Computed values

GW (G0W0@PBE) predicts that zinc-blende indium(III) phosphide has a calculated bandgap of 0.90 eV. Experiment gives it a band gap of 1.35 eV (300 K).